Calculated properties

[r2SCAN] germanium-doped silicon (Fd-3m) with a substitutional dopant concentration of 3.9×10²⁰ cm⁻³ (0.781 at.%), periodic array of neutral dopants, at the undoped r2SCAN lattice (remark: not checked against measurements): calculated strain-induced band-gap shift (dopant lattice strain only) = 0.002 eV
[CCSD(T)//ωB97X-D3(BJ)] process InH3(OH2)(g) + e⁻ → InH2(OH2)(g) + H⁺(g) + 2e⁻ (remark: not checked against measurements): thermochemical threshold at 0 K = 16.72 eV
[HSE06] O vacancy near the SiO2/Si(001) interface (model 3), 2.7 Å into the amorphous SiO2 from interface 1, at a site bonded to 2 Si, Fermi level at the VBM of Si, against O2 molecules (remark: one site in one model; not checked against measurements): ΔE_f, charge state +1 = 8.67 eV, ΔE_f, charge state 0 = 5.46 eV
[r2SCAN ΔSCF on r2SCAN+rVV10 geometries] Ru(0001), with a quarter layer of O in hcp hollows (2×2), surface O atom (bonded to 3 Ru, and to Hf of the adsorbate; 0.2 Å above the adsorbate-free surface's top heavy atom) beside the adsorbed product of the step Hf(NMe2)4 → Hf(NMe2)3* + NMe2*, coverage 0.99 per nm² (remark: its lab check passed, but had no case like this; the product may have lower forms): O 1s binding energy (referenced to the Fermi level, calibrated to one measured line) = 530.69 eV
[detailed balance with unit sticking on rev-vdW-DF2] C2H6/IrAl(110) with mixed Al/Ir termination (remark: this method missed its lab check on binding energies): log₁₀ of the desorption rate coefficient in s⁻¹ at 200 °C = 11.8, log₁₀ of the desorption rate coefficient in s⁻¹ at 300 °C = 12.1, log₁₀ of the desorption rate coefficient in s⁻¹ at 400 °C = 12.2
[TASK on r2SCAN+rVV10 geometries] polar Pca2_1 Hf0.5Zr0.5O2(001) slab between the (110) faces of two tungsten electrodes shorted together, 8 cation planes thick, ordered alloy, bcc W strained to fit the film, abrupt single-domain model, polarization counted from cubic fluorite, with 1/2 O removed and 1/2 F added for each outermost cation at its top interface, polarized away from the top interface (remark: not checked against measurements): out-of-plane electric field in the film (negative when opposite to the polarization) = 3.2 MV/cm
[r2SCAN] planar-constrained hexagonal h-AlN with 8.33% of the cations replaced by Yb, stress-free, one quasi-random Al44Yb4N48 cell (remark: not checked against measurements): energy referenced to the wurtzite polymorph = 215.9 meV per formula unit
[RPBE//r2SCAN+rVV10] hydroxylated α-Al2O3(0001) with 15.3 bridging OH/nm², reaction O-H* + SiMe2(NMe2)2 → O-SiMe2(NMe2)* + HNMe2 (first ligand exchange), 1.37 nm² cell (remark: r2SCAN+rVV10 missed its lab check on barriers): activation barrier relative to the adsorbed state = 2.56 eV, transition-state energy relative to the separated reactants = 3.15 eV, barrier for the back reaction of the adsorbed products = 2.84 eV, overall activation energy, largest rise from any state to a later one, with desorption included = 3.15 eV